*CH$_{3}$NCH$_{2}$ + *O → *CH$_{3}$NCH + *OH on Mo(321) by optB88-vdW//rev-vdW-DF2 (remark: not checked against measurements) -> energy of reaction with all species adsorbed separately 0.32 eV
the reaction cyclo[CCHCCHCH]* → CHCCHCHC* on N-terminated ε-TaN(10-11) by RPBE//rev-vdW-DF2 (remark: not checked against measurements) -> energy of reaction with all species adsorbed separately -0.40 eV
methylated amorphous SiO$_{2}$ with 2.8 Si-CH$_{3}$/nm² and 1.4 OH/nm² (model of SiOCH), reaction O-H* + Ta(NtBu)(NMe2)3 → O-Ta(NtBu)(NMe2)2* + HNMe2 (Ta(NtBu)(NMe2)3 = (tert-butylimido)tris(dimethylamido)tantalum), 1.45 nm² periodic slab model by r²SCAN+rVV10 (remark: not checked against measurements; one patch of a glass that a learned potential made; the slab may have a lower form) -> energy change of reaction from isolated reactants to adsorbed products -2.12 eV, overall reaction energy, separated reactants to separated products -1.44 eV, by-product desorption energy 0.68 eV
cyclo[CCCHCHCHCH]_ad → CCHCHCHCHC_ad on the (111) surface of Rh by optB88-vdW//rev-vdW-DF2 (remark: not checked against measurements) -> energy of reaction with all species adsorbed separately -0.36 eV
cyclo[C(C(C)(CH$_{2}$))CH(O)CHC(C)CHCH]_ad → cyclo[C(C(C)(CH$_{2}$))CH(O)CC(C)CHCH]_ad + H_ad on the (0001) surface of Ru by rev-vdW-DF2 (remark: not checked against measurements) -> energy of reaction with all species adsorbed separately 0.87 eV
hydroxylated α-Al2O3(0001), with 15.3 bridging OH per nm², reaction O-H* + O-BCl2* → (O)2BCl* + HCl (later ligand exchange; following O-H* + BCl3 → O-BCl2* + HCl; the grafted B is bonded to one O of the surface), 1.37 nm² cell by ωB97M-V//r²SCAN+rVV10 (remark: not checked against measurements) -> overall reaction energy, products separated 0.19 eV, E$_{rxn}$, adsorbed final state, no desorption -0.33 eV, product desorption energy 0.52 eV
RuH(PF$_{3}$)$_{3}$* → RuH(PF$_{3}$)$_{2}$* + PF$_{3}$* step on ruthenium/silicon-terminated CsCl-type RuSi(110) by RPBE//rev-vdW-DF2 (remark: this method puts whole depositions too far uphill) -> energy of reaction with all species adsorbed separately -0.16 eV
reaction Ti(N(CH3)2)2(Cp)* → Ti(N(CH3)2)2* + (Cp)* on Si-terminated C49-TiSi2(021) (axes a < c < b) by optB88-vdW//rev-vdW-DF2 (remark: this method puts whole depositions too far uphill) -> energy of reaction with all species adsorbed separately 0.29 eV
reaction Mo(N(CH3)2)3* → Mo(N(CH3)2)2* + N(CH3)2* on Si-terminated hexagonal MoSi2(10-11) by r²SCAN+rVV10//rev-vdW-DF2 (remark: this method puts whole depositions too far uphill) -> energy of reaction with all species adsorbed separately -0.97 eV
reaction Co(tmeda)Cl2* → Co(CH3N(CH3)CH2CHN(CH3)CH3)Cl2* + H* on Al/Co-terminated CoAl(110), tmeda: tetramethylethylenediamine by rev-vdW-DF2 (remark: this method puts whole depositions too far uphill) -> energy of reaction with all species adsorbed separately -0.59 eV
the reaction Al(C2H5)2Cl* → Al(C2H5)Cl* + C2H5* on Al-terminated RuAl(100) by optB88-vdW//rev-vdW-DF2 (remark: this method puts whole depositions too far uphill) -> energy of reaction with all species adsorbed separately 0.33 eV
Si(111) covered by 1 ML H (one per top Si atom), etch step (*Si)3SiH + H(g) → (*Si)2SiH2 + *Si• (H• breaking the Si-Si back bond), in-plane supercell area: 1.15 nm2 by HSE06-D3(BJ)//r²SCAN+rVV10 with a ωB97M-V cluster correction (remark: not checked against measurements) -> reaction energy referenced to the separated reactants -0.78 eV
scission of surface-bound CH$_{2}$OH into surface-bound CH$_{2}$ and OH on the Al/Rh termination of RhAl(110) by RPBE//rev-vdW-DF2 (remark: not checked against measurements) -> energy of reaction with all species adsorbed separately -0.21 eV
CH$_{3}$CO(a) → CH$_{2}$CO(a) + H(a) on the W(110) facet by rev-vdW-DF2 (remark: not checked against measurements) -> energy of reaction with all species adsorbed separately -0.23 eV
the reaction TiF4* + AlI2* → AlFI2* + TiF3* on Al-terminated γ-TiAl(110) by rev-vdW-DF2 (remark: this method puts whole depositions too far uphill) -> energy of reaction with all species adsorbed separately 0.54 eV
aminated monoclinic HfO2(001), with 3.8 bridging NH2 and 3.8 bridging OH per nm², reaction O-H* + SiMe3(NMe2) → O-SiMe3* + HNMe2 (SiMe3(NMe2) = (dimethylamino)trimethylsilane), 1.06 nm² cell by rev-vdW-DF2//r²SCAN+rVV10 (remark: not checked against measurements; the slab has a lower form) -> energy change of reaction from isolated reactants to adsorbed products 0.02 eV, overall reaction energy, separated reactants to separated products 0.31 eV, by-product desorption energy 0.29 eV